unsupported (-111) nanosheet comprising 5 cationic layers of m-Hf0.5Zr0.5O2 (P21/c), alternating Hf and Zr planes, 4 HF adsorbed per 44 Å² cell on each surface by r2SCAN on r2SCAN+rVV10 geometries (remark: not checked against measurements; sensitive to the arrangement of H) => abs. face-to-face vacuum-level offset 0.03 eV